DFT results

BaBiPO₆ [P312, no. 149] by LDA → elastic stiffness c33 123.3 GPa, elastic stiffness c44 41.34 GPa, Poisson's ratio (Voigt–Reuss–Hill average) 0.329, aggregate compressional wave velocity V_P 5.176 km s⁻¹, polycrystalline shear wave velocity 2.613 km s⁻¹, θ_D from elastic constants 358.7 K